Compound, Space group, System, Functional, Result
Zr5Sb3S, P-31m, "neutral Zr vacancy (17-fold site), 54-atom cell, from the pure elements", r²SCAN+rVV10, defect formation energy 1.5 eV
Ge1 N1 Sc3 (100) surface, "P4/mbm, no. 127", 9.1 Å thick film, HSE06, calculated band gap 0.0 eV
Ir1 La2 Mg4 Rh1, "Amm2, no. 38", -, r2SCAN, lattice constant a 8.301 Å; lattice constant b 4.305 Å; lattice constant c 10.28 Å
DyAl, Pm-3m, "(110) surface, 5.0 Å film", PBEsol, distance between the film's outermost nuclei 3.243 Å